DFT results

At the HISS level, CsAcSeS (space group No. 10) (remark: doubtful: it includes the strain energy of another functional's geometry) shows an energy of mixing ΔE_mix (reference states: CsAcS2 and CsAcSe2, both in space group R-3m) of 8.841 meV/atom.